First-principles data

S substitution for Ti at the (101) TB of C54 TiSi2 (areal solute density 1/0.80 nm⁻², indices referred to a cell with a < b < c) was studied in PBEsol (remark: not checked against measurements), where its Δ(2γ_int) per solute atom in the Rice-Wang model, solute at its most stable site on either fracture surface (negative = embrittling) equals -4.07 eV.